First-principles data

With GGA-PBEsol, we obtain for Ti2CN (space group P4/mmm) ((001) biaxial strain, ε = +1%) a N(EF) of 0.322 states/eV per atom, an average vF of 5.967 10⁵ m/s, a strain energy of 3.934 meV/atom and an average in-plane stress (tensile positive) of 6.444 GPa. With LDA, we obtain for CuSnO2 (space group P4mm) a N(EF) of 0.312 states/eV per atom, an average vF of 4.108 10⁵ m/s, an arithmetic mean of the Voigt and Reuss shear moduli of 15.03 GPa, an E_VRH of 40.09 GPa, a C11 of 152.3 GPa and a C12 of 100.7 GPa. Calculations on SnSiGe2 (space group P3m1) with rVV10 yield a N(EF) of 0.115 states/eV per atom. Calculations on AlCoMnZr (space group F-43m) with rSCAN yield a N(EF) of 0.179 states/eV per atom, an average vF of 5.454 10⁵ m/s, a DOS spin polarization near EF of 98.28 % and a largest on-site spin moment of 3.786 μ_B. Calculations on tin (space group P63/mmc) with RPBE yield a N(EF) of 0.029 states/eV per atom. Calculations on NiCuSrAs2 (space group I-4m2) (uniaxially strained by -3% along [100]) with LDA yield a N(EF) of 0.397 states/eV per atom. With LDA (VWN), we obtain for face-centered cubic platinum a N(EF) of 1.932 states/eV per atom and an average vF of 4.201 10⁵ m/s. Calculations on InAgPdRe (space group F-43m) with GGA-PBEsol yield a N(EF) of 0.629 states/eV per atom, an average vF of 4.043 10⁵ m/s, a DOS spin polarization near EF of -1.14 % and a largest on-site spin moment of 1.560 μ_B. Calculations on AlInAsSb (space group R3m) (cell parameters taken from GaAlAsSb) with PBE+SOC yield a N(EF) of 0.023 states/eV per atom. Calculations on Heusler InNi2Mg ((001) biaxial strain, ε = +1.5%) with r²SCAN yield a N(EF) of 0.607 states/eV per atom and an average vF of 5.753 10⁵ m/s. With GGA-PBEsol, we obtain for NiPtGeSi (space group Pmn21) (+1.5% [100]/[010] shear strain) a N(EF) of 0.312 states/eV per atom, a strain energy of 0.846 meV/atom and a τ_shear of 1.281 GPa. With GGA-PBE, we obtain for an ultrathin sheet of AuP (remark: doubtful) a N(EF) of 0.502 states/eV per atom. With r²SCAN, we obtain for Nb2Se5 (space group Cmmm) (remark: doubtful) a N(EF) of 0.801 states/eV per atom. With r²SCAN, we obtain for germanium antimonide (space group Fm-3m) ((001) biaxial strain, ε = +2%) (remark: doubtful) a N(EF) of 0.486 states/eV per atom. Calculations on Pt4YLaSi4 (space group P4mm) with LDA yield a N(EF) of 0.521 states/eV per atom. With AM05, we obtain for NbTiSr2O6 (space group P4/mmm) a N(EF) of 0.205 states/eV per atom.